When an O atom (bonded to 1 In, 2 Ga and 1 Zn; 2.63 Å from the defect) at interstitial H (charge -1; as H on metal; nearest metals Zn at 1.8 Å, In at 2.0 Å, Ga at 2.8 Å, Ga at 3.1 Å and In at 3.2 Å) in am-InGaZnO₄ is calculated with r²SCAN (remark: not checked against measurements; a learned potential made the glass; usually not the lowest form at this charge; without the cell's charged background, about 0.2 eV higher per unit of positive charge; with the core hole its sign may differ), the initial-state O 1s core-level binding energy shift relative to the O average in the defect-free film is 0.28 eV and the initial-state O 1s core-level binding energy shift relative to the same atom in the defect-free structure is -0.08 eV.